Calculations on the band of the Mo-C stretch of CH2 bonded to C and Mo (one mode per cell) at the reacting site after the step O-MoCl4* + BEt3 → O-MoEtCl3* + BEt2Cl (earlier: MoCl5 binds at O-H and loses Cl as HCl) on α-cristobalite SiO2(101) with 4.9 single silanols per nm² (1.6 nm² cell) with DFT (PBEsol) (remark: the product may have lower forms) yield a mean length of the stretching bonds of 2.122 Å.